DFT results

* vacancy-compensated Y-doped Pca2₁ Hf0.75Zr0.25O2, Y on 12.5% of cation sites and vacancies on 3.12% of O sites, zero stress, one Hf21Zr7Y4O62 special quasirandom structure (SQS): r²SCAN+rVV10 effective coordination number of O 3.4, d_mean(O), bond length 2.141 Å
* La/Ta co-substituted Pca2₁ HfO2 (La on 6.25% of cation sites, Ta on 6.25% of cation sites), polar-phase (001) in-plane lattice, ε∥ = 0%, this phase in its lowest-energy epitaxial orientation, single quasirandom Hf28La2Ta2O64 supercell: r²SCAN+rVV10 effective coordination number of O 3.3, d_mean(O), bond length 2.131 Å
* polar orthorhombic (Pca21) HfO2 with Ba on 6.25% of the cation sites and Ta on 12.5% of the cation sites, stress-free, one quasi-random Hf26Ta4Ba2O64 cell: r²SCAN+rVV10 effective coordination number of O 3.2, d_mean(O), bond length 2.119 Å
* vacancy-compensated Eu-doped Pca2₁ Hf0.5Zr0.5O2, Eu on 12.5% of cation sites and vacancies on 3.12% of O sites, zero stress, one Hf14Zr14Eu4O62 special quasirandom structure (SQS): r²SCAN+rVV10 effective coordination number of O 3.3, d_mean(O), bond length 2.147 Å